Crystal	Space group	Case	Functional	Mean separation of the defect's boron atom from 4 neighbouring carbon atoms [angstrom]
4H-CSi	P63mc	boron atom occupying a silicon lattice site (B_{Si}), 4H phase, -1 charge state, C_3v configuration	HSE06 at r2SCAN's lattice	1.767